## Si(111), with one CH3 on each top Si atom, Cl atom (in ClF, which has no bond to the surface; bonded to F) of reacted ClF3 (split into ClF (with no bond to the surface), CH3F (with CH3 from the slab, with no bond to the surface) and F (on Si)), coverage 0.87 per nm²
r²SCAN ΔSCF on r²SCAN+rVV10 geometries results
remark: not checked against measurements; other products may be lower
Cl 2p3/2 XPS shift due to initial-state effects, relative to Cl with 3 bonded F neighbors in ClF3 vapor: -4.83 eV